Computed values

| Compound | Symmetry | Case | Method | Density of states N(E) averaged over approximately EF ± 0.4 eV [states/eV per atom] |
|---|---|---|---|---|
| Sc4IrCu3 intermetallic | I4/mmm | ordered I4/mmm structure with 50% unlike-atom pairs | HSE | 0.534 |